First-principles data

r2SCAN predicts that FeNi$_9$Si$_2$ (P4/mmm) has an avg. Bader charge (Fe) of 0.55 e, an avg. Bader charge (Ni) of -0.15 e and an avg. Bader charge (Si) of 0.42 e.

r2SCAN predicts that Y$_2$NiIr (P2$_1$/m) has an elastic modulus c$_{11}$ of 142 GPa, an elastic modulus c$_{12}$ of 87.1 GPa, an elastic modulus c$_{13}$ of 65.9 GPa, an elastic modulus c$_{22}$ of 131 GPa, an elastic modulus c$_{23}$ of 77.9 GPa and an elastic modulus c$_{33}$ of 126 GPa.

r2SCAN predicts that Zr$_2$CoP (P2$_1$/m) has an avg. Bader charge (Zr) of 1.48 e, an avg. Bader charge (Co) of -1.33 e and an avg. Bader charge (P) of -1.64 e.

r2SCAN with spin–orbit coupling predicts that SrThAs$_2$ (R$\bar{3}$m) has a valence-band spin splitting of 0.00 meV, a valence-band linear Rashba/Dresselhaus spin-splitting coefficient of 0.00 eV Å, a spin splitting Δ$_{CB}$ of 0.00 meV and a SOC-induced spin-splitting parameter α (conduction band) of 0.00 eV Å.

r2SCAN predicts that YCo$_2$Cu (R3m) has an elastic modulus c$_{11}$ of 208 GPa, an elastic modulus c$_{12}$ of 87.2 GPa, an elastic modulus c$_{13}$ of 58.0 GPa, an elastic modulus c$_{33}$ of 150 GPa, an elastic modulus c$_{44}$ of 28.7 GPa and an elastic modulus c$_{14}$ of 16.8 GPa.

r2SCAN gives Y$_{12}$Rh$_6$Sn (Im$\bar{3}$) an elastic modulus c$_{11}$ of 115 GPa, an elastic modulus c$_{12}$ of 41.4 GPa and an elastic modulus c$_{44}$ of 32.9 GPa.

r2SCAN predicts that LaNiPtGa2 (P4/nmm) has a bare conduction-electron plasma energy E$_p$ of 4.24 eV, a minimum unscreened plasma energy over polarizations of 2.66 eV, a lowest volume plasmon energy E$_p$ of 13.45 eV, a plasmonic quality factor −ε$_1$/ε$_2$ at 633 nm of 0.41, a solar-weighted absorptance of an optically thick sample of 38 % and a luminous transmittance T$_{lum}$ for a 10 nm thin film of 32 %.

r2SCAN gives L10 TiRh a resistivity × MFP, worst axis of 8.58 ×10⁻¹⁶ Ω m².

r2SCAN predicts that LaCu$_5$Ga$_2$ (Immm) has a Bader volume averaged over La sites of 21.6 Å3, a Bader volume averaged over Cu sites of 14.9 Å3 and a Bader volume averaged over Ga sites of 16.4 Å3.

r2SCAN+U predicts that Mn$_5$(HAsO$_4$)$_2$(AsO$_4$)$_2$·10H$_2$O (P$\bar{1}$) has a minimum hydrogen–oxygen bond distance d$_{min}$ of 0.97 angstrom, a minimum arsenic–oxygen bond distance d$_{min}$ of 1.67 angstrom and a minimum manganese–oxygen bond distance d$_{min}$ of 2.12 angstrom.

r2SCAN shifted to the HSE06 gap predicts that LiSr$_2$Nb$_3$O$_{10}$ (C2) has a long-wavelength limit of the optical refractive index n$_∞$ of 2.06, an electronic contribution to the dielectric constant of 4.26, a n(589 nm) of 2.12, a birefringence in the long-wavelength limit of 0.046, a double refraction for 589 nm light of 0.038 and a constringence of 25.

r2SCAN predicts that TiV$_3$ (P4/nmm) has an occupation n_3d per Ti atom of 3.0, a Ti 3d-band center vs. E$_F$ (occupied states) of -1.26 eV, an occupation n_3d per V atom of 4.0 and a V 3d-band center vs. E$_F$ (occupied states) of -1.60 eV.

r2SCAN gives CaY3 (P-6m2) a reflectance at 450 nm of 59 %, a reflectance at 550 nm of 53 %, a reflectance at 633 nm of 55 % and a reflectance at 650 nm of 55 %.

r2SCAN predicts that sodium orthothiosilicate (Na$_4$SiS$_4$) (P$\bar{4}$2$_1$c) has an occupation n_3p per Si atom of 2.2, an occupation n_3p per S atom of 5.0 and an occupied S 3p band center relative to the valence band maximum of -1.62 eV.

r2SCAN predicts that La$_2$Mg$_3$Ag$_2$ (C2/m) has a minimum magnesium–silver bond distance d$_{min}$ of 2.82 angstrom and a minimum lanthanum–silver bond distance d$_{min}$ of 3.08 angstrom.

r2SCAN predicts that MnFe$_2$NiN (P4/mmm) has a Bader volume averaged over Mn sites of 10.6 Å3, a Bader volume averaged over Fe sites of 10.9 Å3, a Bader volume averaged over Ni sites of 14.6 Å3 and a Bader volume averaged over N sites of 8.6 Å3.

r2SCAN gives Sc$_3$Ir$_4$Sn (R$\bar{3}$m) an occupation n_5p per Sn atom of 2.8 and a Sn 5p-band center vs. E$_F$ (occupied states) of -4.82 eV.

r2SCAN predicts that LiInF$_4$ (Pbcn) has an avg. Bader charge (Li) of 0.92 e, an avg. Bader charge (In) of 2.22 e and an avg. Bader charge (F) of -0.78 e.

r2SCAN predicts that CaY4Mg5 (P4/mmm) has a V$_{zz}$ at the Ca nucleus of -1.19 ×10²¹ V/m², a η of the EFG at Ca of 0.00, a modulus of the calcium nuclear quadrupole coupling e²Qq/h of 1.17 MHz and a frequency of the uppermost Ca NQR line of 0.251 MHz.

r2SCAN gives Zr$_3$Mn$_6$P$_5$ (Pmmn) a magnetization M of 0.3 Bohr magnetons per atom.

r2SCAN gives RbCa$_2$GaO$_4$ (Cmcm) a convex hull distance ΔE$_{hull}$ of 53 meV atom⁻¹, a cohesive energy of 4.95 eV per atom and a mass per unit volume of 4.10 g cm⁻³.

r2SCAN+rVV10 gives C$_{11}$H$_{18}$O$_3$S$_2$ (P2$_1$) a volume of 9 Å^3/atom.

r2SCAN predicts that LaSn$_5$ (Immm) has an elastic modulus c$_{44}$ of 19.6 GPa, an elastic modulus c$_{55}$ of 38.1 GPa and an elastic modulus c$_{66}$ of 25.5 GPa.

r2SCAN+rVV10 predicts that C$_{14}$H$_{16}$CuF$_6$N$_8$O$_6$S$_2$ (P$\bar{1}$) has an opposite-spin valence band edge below the VBM of 0.30 eV and an onset of opposite-spin states above the bottom of the conduction band of 2.51 eV.